Calculated properties

According to PBEsol, a ruthenium-for-cobalt substitution (site 6 of 8) in Co4Ni2Cu (P3m1) (12.5% Ru) (remark: doubtful: the k-mesh, or the interpolation on it, may be too coarse) has a total magnetic moment per cell of 13.26 Bohr magnetons.
At the PET-OMat-S (machine-learned potential) level, RuCo4Ag3 (P1) shows a V/N of 14 Å³/atom.
At the LAK level, Br substituting for At in FrAt (Pm-3m) (1 in 16) (remark: doubtful: it includes the strain energy of another functional's geometry) shows a ΔE_sub of -0.6 eV.
At the HSE06 level, a neutral germanium antisite on the silicon site (site 1 of 6) in SnSi3C2Ge2 (P3m1) (48-atom cell) shows a density of states within about 0.4 eV of the Fermi energy of 0.067 states/eV per atom.
According to HSE06, a Sc6IrCo5(010) slab (Cmmm) (19.7 Å film) (remark: doubtful) has a spin polarisation of the electronic states near the Fermi level of 8.89 %.
At the PBEsol level, Cr2CoB2 (P4/mbm) shows a second-order elastic constant C13 of 267.1 GPa, a second-order elastic constant C33 of 411.9 GPa, a second-order elastic constant C44 of 249.0 GPa, a maximum atom-resolved spin moment of 0.321 Bohr magnetons, an isotropic Poisson ratio (VRH) of 0.265 and a polycrystalline longitudinal elastic wave velocity vl of 8.799 km s⁻¹.
According to HSE06, K2H2FeOF5 (C2/c) has a computed max. energy gap near EF of 5.056 eV, a computed E_gap (HOMO-LUMO) of 5.056 eV and a maximum atom-resolved spin moment of 4.243 Bohr magnetons.
According to PBEsol, In substituting for Si in CoAl6Si2 (P31m) (1 in 12) has a density of states within about 0.4 eV of the Fermi energy of 0.269 states/eV per atom.